DFT results

When the (010) surface of Y3RhPd2In2Sn [Amm2] (13.2 Å film) is calculated with HSE12s, the density of states within about 0.2 eV of the Fermi level is 0.537 states/eV per atom.
When trigonal V-W compound V2W (10-10) [P-3m1] (film 11.0 angstroms in thickness) is calculated with r2SCAN+D3(BJ), the density of states within about 0.2 eV of the Fermi level is 1.204 states/eV per atom.
We ran HISS on γ-CuTi-type AgTi (1 0 1) (film 13.5 angstroms in thickness) (remark: doubtful) and found that its density of states within about 0.2 eV of the Fermi level is 0.435 states/eV per atom.
When L12 Pd3Fe (3 1 1) (film 3.5 angstroms in thickness) is calculated with r2SCAN, the density of states within about 0.2 eV of the Fermi level is 0.616 states/eV per atom, the spin polarisation near the Fermi level is -44.67 % and the largest spin moment on one atom is 3.631 μB.
When the (1 1 0) surface of tetragonal rhodium zinc germanide (Rh2ZnGe) [P4/mmm] (film 8.5 angstroms in thickness) is calculated with r2SCAN+D3(BJ)-ATM (remark: doubtful), the density of states within about 0.2 eV of the Fermi level is 0.411 states/eV per atom.
When monoclinic hafnium tantalum telluride (HfTa2Te6) [C2/m] is calculated with LDA, the density of states within about 0.2 eV of the Fermi level is 0.590 states/eV per atom.
When a thin film exposing the (10-10) face of Mn-Ga compound Mn3Ga (ca. 9 Å thick) is calculated with r2SCAN (remark: not the ground state), the density of states within about 0.2 eV of the Fermi level is 0.787 states/eV per atom, the spin polarisation near the Fermi level is -32.94 % and the largest spin moment on one atom is 3.433 μB.
When the (11-20) surface of rhombohedral tungsten titanium vanadium carbide (WTi2VC4) [R3m] (film 6.0 angstroms in thickness) is calculated with r2SCAN, the density of states within about 0.2 eV of the Fermi level is 0.457 states/eV per atom.
When orthorhombic Ba-Cd compound BaCd2 (1 1 0) [Imma] (film 11.0 angstroms in thickness) is calculated with MS0, the density of states within about 0.2 eV of the Fermi level is 0.785 states/eV per atom.
When a thin film exposing the (110) face of Ca-Pd-Bi compound CaPdBi (approximately 7 Å thick, with La on the outermost Ca sites) is calculated with r2SCAN, the density of states within about 0.2 eV of the Fermi level is 0.656 states/eV per atom.
When the (0 1 0) surface of orthorhombic cobalt silicide (Co3Si) [Cmcm] (film 3.7 angstroms in thickness) is calculated with r2SCAN+SOC, the density of states within about 0.2 eV of the Fermi level is 0.593 states/eV per atom, the largest spin moment on one atom is 1.906 μB and the largest orbital moment on one atom, in size is 0.078 μB.
When monoclinic Co-Pt-Ni compound Co2Pt2Ni3 (1 0 0) [C2/m] (film 4.0 angstroms in thickness) is calculated with HSE12s, the density of states within about 0.2 eV of the Fermi level is 0.258 states/eV per atom, the spin polarisation near the Fermi level is 4.97 % and the largest spin moment on one atom is 2.604 μB.
We ran BEEF-vdW on monoclinic nickel silver selenide (NiAgSe3) [C2/m] and found that its density of states within about 0.2 eV of the Fermi level is 0.409 states/eV per atom.
When monoclinic Sc-Au compound ScAu5 [C2/m] is calculated with r2SCAN, the density of states within about 0.2 eV of the Fermi level is 0.372 states/eV per atom.
When the (10-10) surface of HfCuZn [P-62m] (17.5 Å film) is calculated with r2SCAN+SOC, the density of states within about 0.2 eV of the Fermi level is 0.674 states/eV per atom.
When tetragonal CuAgTeO (1 0 0) [P4/nmm] (film 7.5 angstroms in thickness) is calculated with SG4 (remark: doubtful: this method may have relaxed the cell to another structure than the given one), the density of states within about 0.2 eV of the Fermi level is 0.644 states/eV per atom.
We ran HSE06+D3(BJ) on AgBrCl [P21/m] and found that its density of states within about 0.2 eV of the Fermi level is 0.617 states/eV per atom.
We ran HSE06 on the (1 0 0) surface of orthorhombic hafnium iridium germanide (HfIrGe) [Pnma] (film 9.7 angstroms in thickness) and found that its density of states within about 0.2 eV of the Fermi level is 0.215 states/eV per atom.
When the (1 0 1) surface of tetragonal hafnium antimonide (HfSb2) [I4/mcm] (film 11.3 angstroms in thickness) is calculated with sX-LDA, the density of states within about 0.2 eV of the Fermi level is 0.343 states/eV per atom.
When trigonal Nb-W-Mo compound Nb4W2Mo3 [P-3m1] is calculated with HISS, the density of states within about 0.2 eV of the Fermi level is 0.489 states/eV per atom.
When hexagonal Mn-Co compound MnCo3 (11-20) [P-6m2] (film 3.7 angstroms in thickness) is calculated with PBEsol, the density of states within about 0.2 eV of the Fermi level is 1.125 states/eV per atom and the spin polarisation near the Fermi level is -44.70 %.
We ran r2SCAN+D4 on tetragonal Au-Cu compound AuCu4 (1 1 0) [I4/mmm] (film 7.7 angstroms in thickness) and found that its density of states within about 0.2 eV of the Fermi level is 0.284 states/eV per atom.
When tetragonal Ta-Au compound TaAu4 [I4/mmm] is calculated with HSE12s, the density of states within about 0.2 eV of the Fermi level is 0.381 states/eV per atom.
We ran r2SCAN on orthorhombic MoTi2Ge2Si4 (0 0 1) [C222] (film 19.6 angstroms in thickness) and found that its density of states within about 0.2 eV of the Fermi level is 0.527 states/eV per atom.